Calculated properties

Task: estimate the r²SCAN result for La₂Ru₅Ga₉ (space group I4/mmm, tetragonal).
Answer: avg. Bader charge (La) 1.37 e, avg. Bader charge (Ru) -0.68 e and avg. Bader charge (Ga) 0.08 e

Task: estimate the r²SCAN result for Ba₃Ag₂Si₂ (space group C2/m, monoclinic).
Answer: avg. Bader charge (Ba) 1.21 e, avg. Bader charge (Ag) -0.68 e and avg. Bader charge (Si) -1.13 e

Task: estimate the r²SCAN result for RbK₂GdF₆ (space group C2/m, monoclinic).
Answer: avg. Bader charge (Rb) 0.91 e, avg. Bader charge (K) 0.90 e, avg. Bader charge (Gd) 2.30 e and avg. Bader charge (F) -0.84 e

Task: estimate the r²SCAN result for RbLuO₂ (space group R3̄m, rhombohedral).
Answer: avg. Bader charge (Rb) 0.81 e, avg. Bader charge (Lu) 2.14 e and avg. Bader charge (O) -1.48 e

Task: estimate the r²SCAN result for CaLuCuSeS₂ (space group Cmcm, orthorhombic).
Answer: avg. Bader charge (Ca) 1.54 e, avg. Bader charge (Lu) 1.95 e, avg. Bader charge (Cu) 0.32 e, avg. Bader charge (Se) -1.21 e and avg. Bader charge (S) -1.30 e

Q: What does r²SCAN give for Ru₂TaIn (space group P4/mmm, tetragonal)?
A: The avg. Bader charge (Ru) is -0.93 e, the avg. Bader charge (Ta) is 1.34 e and the avg. Bader charge (In) is 0.51 e.

Task: estimate the r²SCAN result for ScMgCu₂ (space group Fm3̄m, cubic).
Answer: avg. Bader charge (Sc) 1.50 e, avg. Bader charge (Mg) 1.54 e and avg. Bader charge (Cu) -1.52 e

Task: estimate the r²SCAN result for AgZr₄S₈ (space group R3̄m, rhombohedral).
Answer: avg. Bader charge (Ag) 0.57 e, avg. Bader charge (Zr) 2.14 e and avg. Bader charge (S) -1.14 e

Q: What does r²SCAN give for Zr₂Ga₃ (space group Fdd2, orthorhombic)?
A: The avg. Bader charge (Zr) is 1.26 e and the avg. Bader charge (Ga) is -0.84 e.

Q: What does r²SCAN give for La₂Mg₃Co₂ (space group C2/m, monoclinic)?
A: The avg. Bader charge (La) is 1.09 e, the avg. Bader charge (Mg) is 0.63 e and the avg. Bader charge (Co) is -2.03 e.

Task: estimate the r2SCAN+rVV10 result for KAgSiAs2 (space group Cmme).
Answer: avg. Bader charge (K) 0.83 e, avg. Bader charge (Ag) 0.00 e, avg. Bader charge (Si) 1.20 e and avg. Bader charge (As) -1.02 e

Task: estimate the r2SCAN+rVV10 result for MoTe₃ (space group P2₁/c, monoclinic).
Answer: avg. Bader charge (Mo) 0.67 e and avg. Bader charge (Te) -0.22 e

Q: What does r2SCAN+rVV10 give for C₂₄H₃₀Dy₂O₁₈P₆ (space group P1̄, triclinic)?
A: The avg. Bader charge (Dy) is 2.34 e, the avg. Bader charge (H) is 0.18 e, the avg. Bader charge (C) is -0.20 e, the avg. Bader charge (P) is 3.66 e and the avg. Bader charge (O) is -1.52 e.

Q: What does r2SCAN+rVV10 give for TlInAt₂ (space group R3̄m, rhombohedral)?
A: The avg. Bader charge (Tl) is 0.50 e, the avg. Bader charge (In) is 0.56 e and the avg. Bader charge (At) is -0.53 e.

Task: estimate the r2SCAN+rVV10 result for ordered Sr₀.₇₅Ca₀.₂₅HBr (space group P4mm, tetragonal).
Answer: avg. Bader charge (Sr) 1.54 e, avg. Bader charge (Ca) 1.56 e, avg. Bader charge (H) -0.74 e and avg. Bader charge (Br) -0.81 e

Task: estimate the r²SCAN result for La₅Ru₃Zn₂ (space group I2₁3, cubic).
Answer: avg. Bader charge (La) 1.08 e, avg. Bader charge (Ru) -1.55 e and avg. Bader charge (Zn) -0.38 e

Q: What does r2SCAN+rVV10 give for C₂₀H₂₀Br₄O₈ (space group P1̄, triclinic)?
A: The avg. Bader charge (C) is 0.41 e, the avg. Bader charge (H) is 0.09 e, the avg. Bader charge (O) is -1.18 e and the avg. Bader charge (Br) is -0.17 e.

Q: What does r2SCAN+rVV10 give for CeCd₃As₃ (space group Cmcm, orthorhombic)?
A: The avg. Bader charge (Ce) is 1.63 e, the avg. Bader charge (Cd) is 0.53 e and the avg. Bader charge (As) is -1.07 e.

Q: What does r²SCAN give for Zr₄NiPd (space group P4/mcc, tetragonal)?
A: The avg. Bader charge (Zr) is 0.78 e, the avg. Bader charge (Ni) is -1.62 e and the avg. Bader charge (Pd) is -1.51 e.

Task: estimate the r²SCAN result for Ba₃B₆O₁₁F₂ (space group P2₁, monoclinic).
Answer: avg. Bader charge (Ba) 1.69 e, avg. Bader charge (B) 2.43 e, avg. Bader charge (O) -1.63 e and avg. Bader charge (F) -0.85 e

Task: estimate the r2SCAN+rVV10 result for barium oxide (space group P6₃/mmc, hexagonal).
Answer: avg. Bader charge (Ba) 1.47 e and avg. Bader charge (O) -1.47 e

Q: What does r2SCAN+rVV10 give for Sr₂Pd₃Sb₂ (space group P2₁/c, monoclinic)?
A: The avg. Bader charge (Sr) is 1.40 e, the avg. Bader charge (Pd) is -0.69 e and the avg. Bader charge (Sb) is -0.37 e.

Task: estimate the r²SCAN result for SrV2O6 (space group Pnma).
Answer: avg. Bader charge (Sr) 1.69 e, avg. Bader charge (V) 2.29 e and avg. Bader charge (O) -1.05 e

Task: estimate the r²SCAN result for Li₂BaGeS₄ (space group I4̄2m, tetragonal).
Answer: avg. Bader charge (Li) 0.90 e, avg. Bader charge (Ba) 1.51 e, avg. Bader charge (Ge) 1.46 e and avg. Bader charge (S) -1.19 e